Formula	Symmetry	System	Theory	Result
ZrxMo1−xS2 (x = 0.619)	P-3m1, trigonal	configurationally random alloy	r2SCAN+rVV10	mean sizes of spin moments in atomic spheres (Mo) 0.62 μB
Ga0.625V0.375N	P63mc	random alloy	r2SCAN	mean sizes of spin moments in atomic spheres (V) 1.39 μB
NixZn1−xTiO3 (x = 0.625)	R-3, rhombohedral	configurationally random alloy	r2SCAN+U	mean sizes of spin moments in atomic spheres (Ni) 1.69 μB
FexRh1−xGa3 (x = 0.25)	P4_2/mnm, tetragonal	configurationally random alloy	r2SCAN	mean sizes of spin moments in atomic spheres (Fe) 1.12 μB